{"compound": "Ce2Rh2O7", "space_group": "Fd-3m", "system": "(110) surface", "method": "r2SCAN meta-GGA", "γ_surf [J/m^2]": 1.55}
{"compound": "monoclinic silver rhodium fluoride (Ag3RhF6)", "space_group": "C2/m, #12", "method": "r2SCAN meta-GGA", "mean atomic volume [Å³ per atom]": 13.8}